Computed values

We ran HSE06 on an Al_Si-V_C pair in 4H-SiC (4H polytype, charge 0, spin 1/2, on the hexagonal site of C and the quasi-cubic site of Si, about Cs symmetry, nucleus: C with 4 Si at 1.87 to 1.89 Å, 1.87 Å from the atom with the most spin) and found that its ¹³C hyperfine tensor eigenvalue with the smallest absolute value is 14.1 MHz, its A(¹³C) principal value (second largest in magnitude) is 14.3 MHz, its largest-magnitude principal value of the ¹³C hyperfine tensor is 28.9 MHz and its core-polarization contribution to the ¹³C isotropic hyperfine coupling constant is -4.27 MHz.